Calculated properties

Compound & Symmetry & Case & Functional & Result & experiment \\
\hline
ThC & P6$_3$/mmc & - & r2SCAN meta-GGA & ρ$_{calc}$ 10.86 g/cm^3; formation energy ΔE$_{cp}$ relative to the most competing phases 74 meV/atom; atomization energy per atom 7.11 eV atom⁻¹; density of states at the Fermi energy 0.47 per eV per atom & ThC (Fm-3m): density = 10.65 g/cm³ (given as specific gravity), cohesive energy = 1435 kJ/mol (heats of formation) \\
Mn$_3$RuSi & P2$_1$2$_1$2$_1$ & - & r2SCAN meta-GGA & maximum magnetic moment on an individual atom 3.65 μ_B; μ$_{0M}$ 0.00 T; Fermi-level spin polarization magnitude 0.00 %; magnetic energy difference ΔE = E$_{other}$ − E$_{FM}$ (lowest-energy other order) -147 meV per magnetic atom & - \\
BiInNbTe$_5$ & P3 & - & r2SCAN+rVV10 & heat of formation -0.38 eV atom⁻¹ & - \\
Fe$_3$GeO$_6$ & Cm & - & r2SCAN+U & maximum magnetic moment on an individual atom 3.95 μ_B; μ$_{0M}$ 0.42 T; magnetic energy difference ΔE = E$_{other}$ − E$_{FM}$ (lowest-energy other order) -161 meV per magnetic atom & - \\
Hf$_2$ZrTaFe$_8$ & P3m1 & (10$\bar{1}$2) slab & r2SCAN meta-GGA & surface energy γ 2.71 J m-2 & - \\
ScNbV4In2 & P4/mmm & - & r2SCAN meta-GGA & heat of formation -0.08 eV atom⁻¹ & - \\
Zn$_3$Te$_2$Se & Cc & - & derived from r2SCAN+rVV10 and from the RPA on formation and cohesion (on r2SCAN's orbitals) & volumetric heat of formation (RPA, exothermic positive) 4.23 kJ/cm³ & - \\
VOF & P4$_1$2$_1$2 & - & r2SCAN+U & net spin moment 0.67 μB per atom & - \\